{"compound": "rubidium manganese telluride (RbMnTe2)", "space_group": "#119", "method": "r2SCAN+rVV10", "N(EF) with SOC [per eV per atom]": 0.40}
{"compound": "potassium silver selenide (K3AgSe2)", "space_group": "#167", "method": "r2SCAN+rVV10", "Vzz at the Se nucleus [×10²¹ V/m²]": 16.2, "asymmetry parameter of the electric field gradient at Se": 0.00}
{"compound": "Pd5Cu7", "space_group": "C2/m", "method": "r²SCAN", "reflectance at 450 nm [%]": 54, "reflectance at 550 nm [%]": 61, "reflectance at 633 nm [%]": 64, "reflectance at 650 nm [%]": 65}
{"compound": "potassium europium tantalum phosphide (K5EuTaP4)", "space_group": "#9", "method": "r2SCAN+rVV10", "magnitude of the spin contribution to the europium magnetic moment in the presence of SOC [μB]": 6.81, "spin contribution to the total magnetic moment with SOC [μB per formula unit]": 6.98}